1. InGaNSb (#156), under 6 GPa: HSE average DOS within approximately ±0.2 eV of the Fermi level 0.225 states/eV per atom
2. Ru₃Pt₂Ni (#156): GGA-PBEsol average DOS within approximately ±0.2 eV of the Fermi level 1.256 states/eV per atom
3. α-ThSi2-type LaSi₂: HSE average DOS within approximately ±0.2 eV of the Fermi level 0.333 states/eV per atom
4. Au₆InAl (#123), keeping the Pt₆InAl lattice: HSE average DOS within approximately ±0.2 eV of the Fermi level 0.298 states/eV per atom
5. Mo₂PtS₆ (#164), keeping the Zr₂PtS₆ lattice: revTPSS average DOS within approximately ±0.2 eV of the Fermi level 0.555 states/eV per atom
6. LaAl₂Si₂ (#164): LDA average DOS within approximately ±0.2 eV of the Fermi level 0.405 states/eV per atom
7. Ag6Cu (C2/m), +1.8% shear strain between [100] and [010]: r²SCAN (remark: doubtful) average DOS within approximately ±0.2 eV of the Fermi level 0.240 states/eV per atom
8. HfMnCoPt (#47), keeping the VMnCoPt lattice: GAM average DOS within approximately ±0.2 eV of the Fermi level 0.752 states/eV per atom, mean magnitude of the group velocity on the Fermi surface 3.477 10⁵ m/s, spin polarization near EF -66.85 %, largest single-site spin moment (m_max) 2.887 Bohr magnetons
9. Ag₄NiIn₃ (#10), +3% equibiaxial strain in (100): OFR2 average DOS within approximately ±0.2 eV of the Fermi level 0.364 states/eV per atom
10. SrRuAl₂ (#63), keeping the SrNiAl₂ lattice: r²SCAN average DOS within approximately ±0.2 eV of the Fermi level 0.616 states/eV per atom
11. Hg2Pt2Ga (P4/mbm): vdW-DF2 average DOS within approximately ±0.2 eV of the Fermi level 0.383 states/eV per atom
12. NiPdSe2 (Pnnm): r²SCAN+SOC average DOS within approximately ±0.2 eV of the Fermi level 0.521 states/eV per atom
13. SnSiP2 (I-42d): r²SCAN-L average DOS within approximately ±0.2 eV of the Fermi level 0.103 states/eV per atom
14. Ti2S3 (R-3), +3% uniaxial strain along [11-20], other dimensions held: r²SCAN average DOS within approximately ±0.2 eV of the Fermi level 0.631 states/eV per atom, elastic strain energy 7.622 meV per atom, stress along the uniaxial loading direction (positive for tension) 4.405 GPa
15. Mn3Fe2Ni2 (R3m): optPBE-vdW average DOS within approximately ±0.2 eV of the Fermi level 1.588 states/eV per atom
16. Ni₃Te₄ (#166), under 15 GPa: HSE average DOS within approximately ±0.2 eV of the Fermi level 0.491 states/eV per atom
17. NbSn₂S₃Se₃ (#146): r²SCAN+rVV10 average DOS within approximately ±0.2 eV of the Fermi level 0.225 states/eV per atom
18. FeSiAl (I4mm): LDA average DOS within approximately ±0.2 eV of the Fermi level 0.574 states/eV per atom, mean magnitude of the group velocity on the Fermi surface 2.330 10⁵ m/s, spin polarization near EF -39.44 %, largest single-site spin moment (m_max) 0.719 Bohr magnetons, MAE (positive for easy axis) -0.028 meV per atom, magneto-crystalline anisotropy energy (MAE) per volume (positive values favour an easy axis) -0.379 MJ/m³
19. Ti₂HfMoC₄ (#12): GGA-PBEsol average DOS within approximately ±0.2 eV of the Fermi level 0.327 states/eV per atom
20. TaPt₂ (#227): revTPSS average DOS within approximately ±0.2 eV of the Fermi level 0.961 states/eV per atom
21. Hf3TiN2 (Amm2): rSCAN average DOS within approximately ±0.2 eV of the Fermi level 0.418 states/eV per atom
22. Cs2AgPbBr5Cl (I4mm): PBEsol+D3(BJ) average DOS within approximately ±0.2 eV of the Fermi level 0.143 states/eV per atom
23. In₂PSb (#115), under 4.5 GPa: r²SCAN average DOS within approximately ±0.2 eV of the Fermi level 0.353 states/eV per atom, mean magnitude of the group velocity on the Fermi surface 10.65 10⁵ m/s
24. Co3Si2 (R-3m): r²SCAN average DOS within approximately ±0.2 eV of the Fermi level 0.583 states/eV per atom, spin polarization near EF -49.63 %, largest single-site spin moment (m_max) 0.575 Bohr magnetons